According to HSE06 hybrid DFT, interstitial copper adjacent to lanthanum replacing aluminum in sapphire (aluminum(III) oxide) (charge 0, spin 1/2, about C1 symmetry, nucleus: O with 3 Al at 1.77 to 1.87 Å and 1 La at 2.18 Å, 2.38 Å from the atom with the most spin) (remark: this charge is never the stable one) has a smallest-magnitude principal value of the ¹⁷O hyperfine tensor of -86.2 MHz, a ¹⁷O HFC principal value Aii (second largest in magnitude) of -86.8 MHz, a principal component of A(¹⁷O) with the largest absolute value of -118 MHz and a core contribution to the ¹⁷O Fermi contact term of 7.00 MHz. At the HSE06 hybrid DFT level, scandium replacing hafnium adjacent to nitrogen replacing oxygen in ordered Hf0.5Zr0.5O2 (Pc, no. 7) (polar orthorhombic phase, Hf and Zr in alternate (001) planes, charge +1, spin 1/2, on the O site with 2 Hf and 1 Zr at a mean 2.11 Å, about C1 symmetry, nucleus: O with 1 N at 1.39 Å, 1 Hf at 2.20 Å, 1 Sc at 2.27 Å and 1 Zr at 2.44 Å, 1.39 Å from the atom with the most spin) shows a smallest-magnitude principal value of the ¹⁷O hyperfine tensor of 9.34 MHz, a ¹⁷O HFC principal value Aii (second largest in magnitude) of 13.0 MHz, a principal component of A(¹⁷O) with the largest absolute value of -58.9 MHz and a core contribution to the ¹⁷O Fermi contact term of 17.4 MHz.